DFT results

Within GW (G0W0 from HSE06), BeZnGe2As4 (#121) is found to have a calculated band gap of 0.8 eV.

Within HSE06, Sr2ScHfO6 (C2/m) is found to have a calculated band gap of 0.0 eV.

Within HSE06, CsNiUTe3 (#63) is found to have a calculated band gap of 1.2 eV.

Fr2NaAlH6 (Fm-3m) was studied in HSE06, where its calculated band gap equals 2.9 eV.

Ag2Cr2PS6 (#12) was studied in HSE06, where its calculated band gap equals 1.0 eV.

Na2Zn3(SeO3)4·2H2O (#15) was studied in HSE06, where its calculated band gap equals 5.5 eV.

Y2Ni3ZnSi4 (P-4m2) was studied in r2SCAN, where its calculated band gap equals 0.0 eV.

MgTaVO6 (P42nm) was studied in HSE06, where its calculated band gap equals 2.3 eV.